Calculated properties

compound & space group & functional & result \\
\hline
Pd3Ni3GeSi2 & P-6 & SevenNet-0 (machine-learned potential) & shear modulus (Hill average) 41.75 GPa; Young's modulus (Hill average) 116.1 GPa; elastic constant C11 230.4 GPa; elastic constant C12 143.8 GPa; elastic constant C13 157.4 GPa; elastic constant C33 215.4 GPa \\
ZrWSi & Fmmm & PET-OMat-S (machine-learned potential) & shear modulus (Hill average) 107.7 GPa; Young's modulus (Hill average) 271.0 GPa; Poisson's ratio (Hill average) 0.258; longitudinal speed of sound in a polycrystal 5.690 km/s; transverse speed of sound in a polycrystal 3.249 km/s; elastic Debye temperature 422.7 K \\
Ta$_3$Ru$_4$Al & Cmmm & SevenNet-0 (machine-learned potential) & shear modulus (Hill average) 39.51 GPa; Young's modulus (Hill average) 112.3 GPa; Poisson's ratio (Hill average) 0.421; longitudinal speed of sound in a polycrystal 4.693 km/s; transverse speed of sound in a polycrystal 1.731 km/s; elastic Debye temperature 235.5 K \\
La$_3$Mg$_2$Ga & P$\bar{3}$m1 & PET-MAD-S 1.6 (machine-learned potential) & shear modulus (Hill average) 11.02 GPa; Young's modulus (Hill average) 30.09 GPa; elastic constant C11 66.24 GPa; elastic constant C12 29.17 GPa; elastic constant C13 18.77 GPa; elastic constant C33 70.12 GPa \\
LiZrPdIn & F$\bar{4}$3m & PET-OMAD-S (machine-learned potential) & shear modulus (Hill average) 49.26 GPa; Young's modulus (Hill average) 128.2 GPa; elastic constant C11 143.7 GPa; elastic constant C12 89.23 GPa; elastic constant C44 73.21 GPa; Poisson's ratio (Hill average) 0.301 \\
TaNb2Au6Pb3 & Cmmm & PET-OMAD-S (machine-learned potential) & shear modulus (Hill average) 25.90 GPa; Young's modulus (Hill average) 72.07 GPa; Poisson's ratio (Hill average) 0.391; longitudinal speed of sound in a polycrystal 3.088 km/s; transverse speed of sound in a polycrystal 1.306 km/s; elastic Debye temperature 162.6 K \\
ScLaZnIn & F$\bar{4}$3m & MACE-MPA-0 (machine-learned potential) & shear modulus (Hill average) 20.63 GPa; Young's modulus (Hill average) 55.00 GPa; elastic constant C11 70.94 GPa; elastic constant C12 46.79 GPa; elastic constant C44 29.53 GPa; Poisson's ratio (Hill average) 0.333 \\
AgAl$_3$As$_2$Te$_2$ & P$\bar{4}$m2 & PBEsol & shear modulus (Hill average) 24.15 GPa; Young's modulus (Hill average) 63.89 GPa; elastic constant C11 100.9 GPa; elastic constant C12 29.68 GPa; elastic constant C13 48.61 GPa \\
CuPtSb & F-43m & PET-MAD-S 1.6 (machine-learned potential) & shear modulus (Hill average) 9.72 GPa; Young's modulus (Hill average) 28.40 GPa; elastic constant C11 128.0 GPa; elastic constant C12 114.2 GPa; elastic constant C44 12.24 GPa; Poisson's ratio (Hill average) 0.460 \\
AlInS2Se & Cc & PET-OMat-S (machine-learned potential) & shear modulus (Hill average) 15.08 GPa; Young's modulus (Hill average) 37.63 GPa; highest zone-centre vibration of the computed cell 440.1 cm⁻¹; energy of mixing from In2S2Se and Al2S2Se in the I41md structure -6.277 meV/atom; Poisson's ratio (Hill average) 0.247; longitudinal speed of sound in a polycrystal 3.688 km/s \\
CsNa2P & R3m & PBEsol & shear modulus (Hill average) 7.25 GPa; Young's modulus (Hill average) 18.62 GPa; elastic constant C11 40.11 GPa; elastic constant C12 11.07 GPa; elastic constant C13 2.59 GPa; elastic constant C33 23.71 GPa \\
W$_4$Rh & I4/m & SevenNet-l3i5 (machine-learned potential) & shear modulus (Hill average) 78.67 GPa; Young's modulus (Hill average) 215.6 GPa; elastic constant C11 387.6 GPa; elastic constant C12 200.4 GPa; elastic constant C13 248.2 GPa; elastic constant C33 320.4 GPa \\
ScNiAl & P6$_3$/mmc & PET-OMat-S (machine-learned potential) & shear modulus (Hill average) 41.31 GPa; Young's modulus (Hill average) 109.1 GPa; Poisson's ratio (Hill average) 0.321; longitudinal speed of sound in a polycrystal 5.893 km/s; transverse speed of sound in a polycrystal 3.027 km/s; elastic Debye temperature 400.2 K \\
ordered Hg$_{0.6}$Zn$_{0.4}$Te & Imm2 & PBEsol & shear modulus (Hill average) 17.39 GPa; Young's modulus (Hill average) 46.19 GPa; Poisson's ratio (Hill average) 0.328; longitudinal speed of sound in a polycrystal 3.077 km/s; transverse speed of sound in a polycrystal 1.555 km/s; elastic Debye temperature 164.1 K \\
Li$_2$CdPbO$_4$ & I$\bar{4}$2m & PBEsol & shear modulus (Hill average) 21.11 GPa; Young's modulus (Hill average) 56.32 GPa; elastic constant C11 152.4 GPa; elastic constant C12 70.35 GPa; elastic constant C13 59.79 GPa \\
ZnIn$_2$SiO$_6$ & R$\bar{3}$ & PET-OMat-S+D3(BJ) (machine-learned potential) & shear modulus (Hill average) 74.34 GPa; Young's modulus (Hill average) 193.2 GPa; elastic constant C11 308.4 GPa; elastic constant C12 143.3 GPa; elastic constant C13 74.29 GPa; elastic constant C33 262.8 GPa \\
LiSrSb & P4/nmm & PBEsol & shear modulus (Hill average) 25.27 GPa; Young's modulus (Hill average) 61.49 GPa; elastic constant C11 77.68 GPa; elastic constant C12 14.38 GPa; elastic constant C13 24.40 GPa \\
PdAgSn$_4$ & P4/mmm & MACE-MPA-0 (machine-learned potential) & shear modulus (Hill average) 17.39 GPa; Young's modulus (Hill average) 47.73 GPa; elastic constant C11 85.30 GPa; elastic constant C12 57.55 GPa; elastic constant C13 46.74 GPa; elastic constant C33 89.96 GPa \\
Ti$_4$MoWC$_4$ & Pm & SevenNet-l3i5 (machine-learned potential) & shear modulus (Hill average) 96.97 GPa; Young's modulus (Hill average) 253.2 GPa; highest zone-centre vibration of the computed cell 619.6 cm⁻¹; energy of mixing from Ti2WC2 and Ti2MoC2 in the R3m structure -1.100 meV/atom; Poisson's ratio (Hill average) 0.305; longitudinal speed of sound in a polycrystal 6.937 km/s \\
Lu2YAlO6 & R-3 & r2SCAN & shear modulus (Hill average) 76.29 GPa; Young's modulus (Hill average) 193.7 GPa; elastic constant C11 340.5 GPa; elastic constant C12 125.7 GPa; elastic constant C13 48.37 GPa \\
Fe$_2$AsPTe$_2$ & P$\bar{1}$ & MACE-MPA-0 (machine-learned potential) & shear modulus (Hill average) 73.83 GPa; Young's modulus (Hill average) 162.8 GPa; highest zone-centre vibration of the computed cell 310.4 cm⁻¹; energy of mixing from FePTe and FeAsTe in the P21/c structure 3.696 meV/atom; Poisson's ratio (Hill average) 0.102; longitudinal speed of sound in a polycrystal 4.671 km/s \\
NaGaPH & P3m1 & PBEsol & shear modulus (Hill average) 27.67 GPa; Young's modulus (Hill average) 67.24 GPa; elastic constant C11 118.9 GPa; elastic constant C12 33.14 GPa; elastic constant C13 16.79 GPa \\
TaPtRhZn & I$\bar{4}$m2 & SevenNet-l3i5 (machine-learned potential) & shear modulus (Hill average) 48.37 GPa; Young's modulus (Hill average) 134.5 GPa; elastic constant C11 239.8 GPa; elastic constant C12 166.8 GPa; elastic constant C13 188.9 GPa; elastic constant C33 279.2 GPa \\
Al$_5$InAs$_6$ & P$\bar{3}$1m & PET-OMAD-S (machine-learned potential) & shear modulus (Hill average) 22.52 GPa; Young's modulus (Hill average) 61.96 GPa; highest zone-centre vibration of the computed cell 329.6 cm⁻¹; energy of mixing from AlAs and InAs in the P63/mmc structure 27.74 meV/atom; Poisson's ratio (Hill average) 0.375; longitudinal speed of sound in a polycrystal 4.698 km/s \\
SrBa2Br5Cl & Cm & PBEsol & shear modulus (Hill average) 10.63 GPa; Young's modulus (Hill average) 28.50 GPa; Poisson's ratio (Hill average) 0.341; longitudinal speed of sound in a polycrystal 3.207 km/s; transverse speed of sound in a polycrystal 1.575 km/s \\
Sb$_2$SO$_6$ & C2/c & PBEsol & shear modulus (Hill average) 20.07 GPa; Young's modulus (Hill average) 50.76 GPa; Poisson's ratio (Hill average) 0.264; longitudinal speed of sound in a polycrystal 3.500 km/s; transverse speed of sound in a polycrystal 1.981 km/s \\
Ir$_4$NbV$_3$ & I4/mmm & SevenNet-0 (machine-learned potential) & shear modulus (Hill average) 44.37 GPa; Young's modulus (Hill average) 126.2 GPa; elastic constant C11 316.8 GPa; elastic constant C12 226.0 GPa; elastic constant C13 259.9 GPa; elastic constant C33 326.9 GPa \\
ZnHg$_3$S$_3$Te & Pmn2$_1$ & PBEsol & shear modulus (Hill average) 17.44 GPa; Young's modulus (Hill average) 47.48 GPa; Poisson's ratio (Hill average) 0.361; longitudinal speed of sound in a polycrystal 3.341 km/s; transverse speed of sound in a polycrystal 1.556 km/s; elastic Debye temperature 176.8 K \\
Ti$_6$HfTa$_2$In$_3$ & Cmmm & PET-OMat-S (machine-learned potential) & shear modulus (Hill average) 37.35 GPa; Young's modulus (Hill average) 100.2 GPa; Poisson's ratio (Hill average) 0.342; longitudinal speed of sound in a polycrystal 4.259 km/s; transverse speed of sound in a polycrystal 2.086 km/s; elastic Debye temperature 261.9 K \\
MnW$_2$Co$_3$Pt$_3$Ni$_3$ & P$\bar{1}$ & MACE-MPA-0 (machine-learned potential) & shear modulus (Hill average) 116.8 GPa; Young's modulus (Hill average) 300.1 GPa; highest zone-centre vibration of the computed cell 255.0 cm⁻¹; energy of mixing from MnCoPtNi and WCoPtNi in the Pmmm structure -30.66 meV/atom; Poisson's ratio (Hill average) 0.285; longitudinal speed of sound in a polycrystal 5.196 km/s \\
Zn$_4$SeSPo$_2$ & I$\bar{4}$ & PET-MAD-S 1.6+D3(BJ) (machine-learned potential) & shear modulus (Hill average) 23.42 GPa; Young's modulus (Hill average) 61.60 GPa; elastic constant C11 75.60 GPa; elastic constant C12 44.23 GPa; elastic constant C13 46.28 GPa; elastic constant C33 74.22 GPa \\
AgCu$_2$Sn & Ama2 & PET-MAD-S 1.6 (machine-learned potential) & shear modulus (Hill average) 29.81 GPa; Young's modulus (Hill average) 81.39 GPa; Poisson's ratio (Hill average) 0.365; longitudinal speed of sound in a polycrystal 3.885 km/s; transverse speed of sound in a polycrystal 1.791 km/s; elastic Debye temperature 239.4 K \\